Calculated properties

- bare, unpassivated (001) surface of the monoclinic polymorph of HfO<sub>2</sub>, surface Hf atom (bonded to 5 O, and to O of the adsorbate; 0.8 Å below the adsorbate-free surface's top heavy atom) beside intact adsorbed H2O, at a coverage of 0.95/nm²: PBEsol ΔSCF on r²SCAN+rVV10 geometries (remark: its lab check passed, but had no case like this; the surface is metastable, as it has a lower form; at best metastable, as a reacted form is lower; less sure for a transition metal in a compound) Hf 4f7/2 binding energy shift relative to the substrate peak 0.15 eV